Calculated properties

Cu₆AlSn (P6̄m2, hexagonal) | DFT (r2SCAN) | average volume per atom 13.1 Å3/atom
BiMn₃(BO₃)₄ (C2, monoclinic) | r²SCAN+U | net magnetic moment μ 0.20 μ_B/atom
MoCr₅Ge₂ (P4̄m2, tetragonal) | DFT (r2SCAN) | PDOS(EF) of molybdenum 4d orbitals per eV per atom of Mo 0.47 | PDOS(EF) of chromium 3d orbitals per eV per atom of Cr 0.94 | PDOS(EF) of germanium 4s orbitals per eV per atom of Ge 0.009 | PDOS(EF) of germanium 4p orbitals per eV per atom of Ge 0.093
Ba₂CaP₂ (P2₁/c, monoclinic) | hybrid DFT (HSE06) | calculated minimum direct band gap 2.18 eV | calculated band gap with SOC 2.18 eV
Hf₂Ru₃Sb₂ (R3m, rhombohedral) | DFT (r2SCAN) | electronic band gap at the r2SCAN level without SOC 0.71 eV
Cs(Cl₂)(NO₃)₂ (P1̄, triclinic) | DFT (r2SCAN) | unsigned quadrupole coupling constant (QCC) of N 0.149 MHz | highest NQR transition frequency for N 0.142 MHz | Cl-site Vzz 51.9 ×10²¹ V/m² | electric field gradient asymmetry η at the chlorine nucleus 0.08 | unsigned quadrupole coupling constant (QCC) of Cl 103 MHz | highest NQR transition frequency for Cl 51.4 MHz
La₆RhSe₃S₂ (C2/m, monoclinic) | r²SCAN+rVV10 | Rh-site Vzz -7.23 ×10²¹ V/m² | electric field gradient asymmetry η at the rhodium nucleus 0.78 | S-site Vzz 0.27 ×10²¹ V/m² | electric field gradient asymmetry η at the sulfur nucleus 0.16 | unsigned quadrupole coupling constant (QCC) of S 0.453 MHz | highest NQR transition frequency for S 0.228 MHz
Ba₃Pd₄Bi₄ (Pmmm, orthorhombic) | r²SCAN+rVV10 | PDOS(EF) of barium 5d orbitals per eV per atom of Ba 0.24 | PDOS(EF) of palladium 4d orbitals per eV per atom of Pd 0.15 | PDOS(EF) of bismuth 6s orbitals per eV per atom of Bi 0.017 | PDOS(EF) of bismuth 6p orbitals per eV per atom of Bi 0.38
Sc2Ti4In3C3 (C2/c) | DFT (r2SCAN) | per-atom electron population of the occupied In(5p) states 2.4 | EF-referenced center of mass of the occupied In 5p partial DOS -2.67 eV | per-atom electron population of the occupied C(2p) states 3.4 | EF-referenced center of mass of the occupied C 2p partial DOS -3.06 eV
La₂Co₂Ag (Cmmm, orthorhombic) | DFT (r2SCAN) | PDOS(EF) of lanthanum 5d orbitals per eV per atom of La 0.61 | PDOS(EF) of lanthanum 4f orbitals per eV per atom of La 0.061 | PDOS(EF) of cobalt 3d orbitals per eV per atom of Co 0.33 | PDOS(EF) of silver 4d orbitals per eV per atom of Ag 0.032
La₃Rh₈Pd (R3̄m, rhombohedral) | DFT (r2SCAN) | L* 83 | a* 1 | color parameter b* 5 | C* (CIELAB color) 5
Fe₂GeO₄ (I4₁/a, tetragonal) | r²SCAN+U | O-site Vzz 10.1 ×10²¹ V/m² | electric field gradient asymmetry η at the oxygen nucleus 0.02 | unsigned quadrupole coupling constant (QCC) of O 6.22 MHz | highest NQR transition frequency for O 1.87 MHz
Rb3TeO4F (P-43m) | DFT (r2SCAN) | energy separation between the two highest valence bands 0.00 eV
Sn₃Se₂S (P3̄m1, trigonal) | r²SCAN+rVV10 | average partial charge on tin by Bader partitioning 0.96 e | average partial charge on selenium by Bader partitioning -0.92 e | average partial charge on sulfur by Bader partitioning -1.04 e
Ba2SrIr3O12 (Cm) | DFT (r2SCAN) | average volume per atom 13.8 Å3/atom
Hf₃Ru₄Sn (Pmmm, orthorhombic) | DFT (r2SCAN) | R(450 nm) 47 % | R(550 nm) 48 % | R(633 nm) 49 % | R(650 nm) 49 %